Computed values

Calculations on AuZrMg2 [Pnma, No. 62] with DFT-r2SCAN yield a formation energy of -0.3 eV/atom.
Calculations on Ga2SiTe5 [Pmmn, No. 59] with r²SCAN+rVV10 yield a formation energy of -0.2 eV/atom.
Calculations on IrTh3O4H5 [P4/mbm, No. 127] with r²SCAN+rVV10 yield a formation energy of -2.2 eV/atom.
With DFT-r2SCAN, we obtain for NaTiC2N4 [Pbcn, No. 60] a formation energy of -0.6 eV/atom.
With DFT-r2SCAN, we obtain for MoZn3O6 [C2, No. 5] a formation energy of -1.8 eV/atom.
With DFT-r2SCAN, we obtain for V2SnO6 [P321, No. 150] a formation energy of -2.3 eV/atom.
With DFT-r2SCAN, we obtain for Zn3O2 [P3m1, No. 156] a formation energy of -1.2 eV/atom.
With r²SCAN+rVV10, we obtain for Ge3MoSe6 [P-1] a formation energy of -0.4 eV/atom.
With DFT-r2SCAN, we obtain for HfGe2N4 [P4122] a formation energy of -0.5 eV/atom.
With r²SCAN+U, we obtain for MoV2O6 [Cm, No. 8] a formation energy of -2.1 eV/atom.
Calculations on WCu3O5 [Pc, No. 7] with r²SCAN+U yield a formation energy of -1.3 eV/atom.
Calculations on Ni4PbO8 [P-1, No. 2] with DFT-HSE06 yield a formation energy of -0.9 eV/atom.
With r²SCAN+rVV10, we obtain for InBi3Te6 [P3m1, No. 156] (non-spin-polarized) a formation energy of -0.3 eV/atom.
With HSE06+D3, we obtain for CrGa3Te6 [P21/m, No. 11] a formation energy of -0.4 eV/atom.
With DFT-r2SCAN, we obtain for CoFe3Ge4 [R3, No. 146] a formation energy of 0.1 eV/atom.
With r²SCAN+rVV10, we obtain for Si2Sb2Te [P21/m, No. 11] a formation energy of 0.0 eV/atom.